First-principles data

Task: estimate the r2SCAN meta-GGA result for RuRhNi2Cu8 (I4/mmm) (remark: doubtful: it includes the strain energy of another functional's geometry).
Answer: mixing energy relative to RhNiCu4 and RuNiCu4 in the P4/mmm structure 3.107 meV per atom